Calculated properties

- AuNdAs2 (Pnma): r²SCAN+rVV10 V/N 21.5 Å³ per atom
- Bi3La4Te (Pm-3m): r²SCAN with the coupling to phonons r2SCAN Sommerfeld coefficient 6.84 mJ/(mol K²)
- Sc2IrH2 (I4/mmm): r2SCAN electrical resistivity due to phonon scattering at room temperature in the direction of highest conductivity, calculated with r²SCAN 9.88 uOhm cm
- Cd2SiS4 (I-4): HSE06 calculated lowest direct bandgap 3.39 eV